compound & symmetry & theory & lowest optical phonon at the zone centre (negative if imaginary) [cm⁻¹] & mean electronic relative permittivity & long-wavelength refractive index (mean over directions) & birefringence (extraordinary less ordinary index) \\
\hline
NaBrCl2 & No. 166 & LDA & -40.78 & 4.014 & 2.003 & 0.735 \\